Simulation summary

## Ge2Te2Se (Fdd2)
G0W0 from r2SCAN results
computed E_g^G₀W₀: 2.28 eV

## Ni7Ca2P4 (#31)
r2SCAN+rVV10 results
total magnetic moment per atom: 0.00 μB per atom

## BaCoO3 (C2/m)
r²SCAN results
enthalpy of formation: -2.00 eV/atom

## Mg3BN3 (#194), compare: mixture
PBEsol against the same mixture relaxed again results
PBEsol energy relative to the mixture of competing phases: 59 meV per atom